Calculated properties

| Formula | Case | Method | Remark | r(Cl-W) [Å] | Shortest Cl–Ru_surf bond distance [Å] | d_max(Cl–Ru) to the surface [Å] | Height relative to the topmost heavy atom of the surface before adsorption [Å] |
|---|---|---|---|---|---|---|---|
| Ru(0001) (clean surface) | Cl atom (in Cl3W; bonded to W, and to 2 Ru of the surface) of the adsorbed product of the step WCl4* → WCl3* + Cl* (earlier: WCl5 dissociates at its bond to Cl), adsorption density 0.99 nm⁻² | r²SCAN+rVV10 | the product may have lower forms | 2.57 | 2.47 | 2.53 | 2.1 |